Calculated properties

At the DFT-LDA level, rhombohedral ordered TiSe1.5Te0.5 [R3m, no. 160] shows a calculated band gap Eg of 0.00 eV.

At the mBJ level, hexagonal CrSi2 ([11-20] axis strained uniaxially by -1%) shows a calculated band gap Eg of 0.55 eV. Measurements on unstrained CrSi2 (C40, P6222) find a band gap of 0.35 eV (thermal gap, resistivity and Hall effect).